Computed values

α-cristobalite SiO2(101) with 4.9 single silanols per nm², band of the O-H stretch of weakly hydrogen-bonded OH bonded to Si (the higher in wavenumber of 2 such; 3 modes per cell) at the reacting site before the step O-H* + HfCl4 → O-HfCl3* + HCl, 1.6 nm² cell by r2SCAN+rVV10 -> average length of the bonds undergoing the stretching vibration 0.964 Å, Cartesian IFC between the bonded atoms in the bond direction 48.9 eV/Å², H···O hydrogen-bond length 2.55 Å